When Cu2 Pt3 in R-3m (P = 10 GPa) is calculated with r²SCAN, the DOS within ~0.2 eV of EF is 0.728 states/eV per atom.